crystal, space group, case, measured, functional, remark, result
ordered Ga₀.₁₂₅Al₀.₈₇₅N, Cm, "Pt_Al, an ordered alloy, on the 2a site with 4 N neighbours at a mean 1.90 Å", -, G0W0@r²SCAN + r²SCAN relaxation energies, "spin-orbit coupling matters here, and is left out; less sure for a partly filled d or f shell; a charge may not be stable; an unsure finite-size correction; the host's gap may be too narrow; not converged with the cell's size; not checked against measurements", transition level ε(3+/2+) measured from the VBM 0.07 eV
monoclinic HfO₂, -, "Mg_Hf–C_O complex, in its lowest form at each charge", -, HSE, not checked against measurements, "transition level ε(2+/+) measured from the VBM 3.46 eV; dε(+2/+1)/dP, referenced to the VBM -16 meV/GPa; pressure coefficient of the (+2/+1) transition level relative to the conduction band, as depth below the CBM 17 meV/GPa"
C on Se's site in free-standing monolayer 1T-ZrSe2, -, -, -, r²SCAN+rVV10, depends on the cell's size; a carrier spreads over the cell; such values missed their lab check, transition level ε(2+/0) measured from the VBM -0.07 eV; transition level ε(2+/0) measured down from the CBM 0.91 eV; (+2/0) charge transition level relative to the vacuum level -6.05 eV; transition level ε(0/2−) measured from the VBM 0.29 eV; transition level ε(0/2−) measured down from the CBM 0.55 eV; (0/-2) charge transition level relative to the vacuum level -5.70 eV
beta-Si₃N₄, P6₃/m, "Si_N–O_N complex, in its lowest form at each charge", -, HSE, not checked against measurements, "transition level ε(0/−) measured from the VBM 3.97 eV; dε(0/-1)/dP, referenced to the VBM 37 meV/GPa; pressure coefficient of the (0/-1) transition level relative to the conduction band, as depth below the CBM -24 meV/GPa"
zinc-blende ZnSe, F-43m, C on Se's site, -, DD-RSH-CAM, -, transition level ε(0/−) measured from the VBM 0.93 eV; transition level ε(0/−) measured down from the CBM 2.15 eV; transition level ε(−/2−) measured from the VBM 1.71 eV; transition level ε(−/2−) measured down from the CBM 1.37 eV
monoclinic As₂Se₃, -, "B_Se, on the 4e site with 2 As neighbours at a mean 2.41 Å", -, DD-RSH-CAM, a lower state may be missing, transition level ε(+/−) measured from the VBM 0.94 eV; transition level ε(+/−) measured down from the CBM 1.25 eV
ferroelectric LiNbO3, R3c, La on Li's site, -, r²SCAN with HSE06 band edges, less sure for a partly filled d or f shell; the carriers may be the host's own; a charge may not be stable; the host's gap is unsure, transition level ε(3+/2+) measured from the VBM 0.73 eV; transition level ε(3+/2+) measured down from the CBM 4.30 eV
3C-SiC, -, "Cu_Si, in its lowest form at each charge", -, DD-r²SCAN, the spin is unsure; not checked against measurements, "transition level ε(+/0) measured from the VBM 0.29 eV; dε(+1/0)/dP, referenced to the VBM 3 meV/GPa; pressure coefficient of the (+1/0) transition level relative to the conduction band, as depth below the CBM -5 meV/GPa"
ferroelectric LiTaO₃, R3c, Ruᵢ, -, DD-RSH-CAM, a lower state may be missing; less sure for a partly filled d or f shell; an unsure finite-size correction; the carriers may be the host's own; a charge may not be stable; this method missed its lab check, transition level ε(6+/5+) measured from the VBM 0.72 eV; transition level ε(6+/5+) measured down from the CBM 5.90 eV
a vacancy of Pd in free-standing monolayer PdSe2 (pentagonal), -, -, -, HSE, such values missed their lab check, transition level ε(+/0) measured from the VBM -0.15 eV; transition level ε(+/0) measured down from the CBM 2.36 eV; (+1/0) charge transition level relative to the vacuum level -6.13 eV; transition level ε(0/−) measured from the VBM 1.23 eV; transition level ε(0/−) measured down from the CBM 0.98 eV; (0/-1) charge transition level relative to the vacuum level -4.74 eV
quartz (SiO₂), P3₂21, Naᵢ, -, HSE, a lower state may be missing; the host's gap may be too narrow; this method missed its lab check, transition level ε(+/0) measured from the VBM 7.63 eV; transition level ε(+/0) measured down from the CBM 0.18 eV
Ti-doped 2H-MoSe₂ monolayer (free-standing) with Ti replacing Mo and a neighbouring adsorbed H atom, -, -, -, HSE, the same atoms are lower as another defect; such values missed their lab check, transition level ε(0/−) measured from the VBM 0.74 eV; transition level ε(0/−) measured down from the CBM 1.24 eV; (0/-1) charge transition level relative to the vacuum level -4.98 eV
zinc-blende GaP, F4̄3m, "Au_Ga, net spin 2 μB at charge 0 and 1 μB at charge -1", -, HSE, the spin is unsure, transition level ε(0/−) measured from the VBM 0.57 eV; transition level ε(0/−) measured down from the CBM 1.69 eV
intralayer W interstitial in free-standing monolayer 2H-WSe₂, -, -, -, HSE, such values missed their lab check, transition level ε(2+/+) measured from the VBM -0.32 eV; transition level ε(2+/+) measured down from the CBM 2.40 eV; (+2/+1) charge transition level relative to the vacuum level -5.79 eV
θ-Al₂O₃, -, "Va_O, in its lowest form at each charge", -, r²SCAN, one charge would lose its carrier to a band; not checked against measurements, "transition level ε(0/−) measured from the VBM 5.63 eV; dε(0/-1)/dP, referenced to the VBM 19 meV/GPa; pressure coefficient of the (0/-1) transition level relative to the conduction band, as depth below the CBM 26 meV/GPa"
tellurobismuthite (Bi₂Te₃), -, "B_Te, on the 6c site with 3 Bi + 2 Te neighbours at a mean 3.36 Å", -, DD-RSH-CAM, "spin-orbit coupling matters here, and is left out; a charge may not be stable; this method missed its lab check", transition level ε(3+/−) measured from the VBM 0.26 eV; transition level ε(3+/−) measured down from the CBM 0.43 eV; transition level ε(−/2−) measured from the VBM 0.70 eV; transition level ε(−/2−) measured down from the CBM 0.00 eV
B3 AlSb, -, S_Sb, "AlSb (zinc-blende, F-43m): defect level below the conduction band 146.5 meV (single crystal, for S, 10 K, donor, substitutional on Sb site; optical transition plus effective-mass 2P± binding energy, infrared absorption)", HSE, "spin-orbit coupling matters here, and is left out; this method missed its lab check", transition level ε(+/0) measured from the VBM 1.50 eV; transition level ε(+/0) measured down from the CBM 0.26 eV
zinc-blende InSb, F-43m, C on Sb's site, -, r²SCAN+rVV10 with HSE06 band edges + a hydrogenic model with r²SCAN's band mass, "an unsure finite-size correction; spin-orbit coupling matters here, and is left out; this method missed its lab check", transition level ε(0/−) measured from the VBM 0.02 eV; transition level ε(0/−) measured down from the CBM 0.34 eV
wurtzite AlN, P63mc, "Pd on Al's site, in its lowest form at each charge", -, r²SCAN, not checked against measurements, "transition level ε(+/0) measured from the VBM 0.78 eV; dε(+1/0)/dP, referenced to the VBM 10 meV/GPa; pressure coefficient of the (+1/0) transition level relative to the conduction band, as depth below the CBM 33 meV/GPa"
interstitial atom of Se sitting inside the free-standing Janus 2H-MoSSe monolayer, -, -, -, rev-vdW-DF2, the same atoms are lower as another defect; its spin or shape changed in this method; such values missed their lab check, transition level ε(0/−) measured from the VBM 2.01 eV; transition level ε(0/−) measured down from the CBM -0.39 eV; (0/-1) charge transition level relative to the vacuum level -3.86 eV
beta-Ga₂O₃, C2/m, "Bi_Ga, in its lowest form at each charge", -, r²SCAN, not checked against measurements, "transition level ε(2+/+) measured from the VBM 1.11 eV; dε(+2/+1)/dP, referenced to the VBM 19 meV/GPa; pressure coefficient of the (+2/+1) transition level relative to the conduction band, as depth below the CBM 26 meV/GPa"
zirconium oxide ZrO₂, P4₂/nmc, Mgᵢ, -, r²SCAN with HSE06 band edges + a polaron self-interaction correction, a lower state may be missing; the host's gap may be too narrow, transition level ε(2+/+) measured from the VBM 5.02 eV; transition level ε(2+/+) measured down from the CBM 0.69 eV
alpha-NbO₂, -, "Br_O, on the 16f site with 3 Nb neighbours at a mean 2.04 Å", -, DD-RSH-CAM, a lower state may be missing; this method missed its lab check, transition level ε(+/0) measured from the VBM 1.04 eV; transition level ε(+/0) measured down from the CBM 0.48 eV
wurtzite CdS, -, Si_Cd, -, DD-RSH-CAM, -, transition level ε(2+/0) measured from the VBM 2.67 eV; transition level ε(2+/0) measured down from the CBM 0.14 eV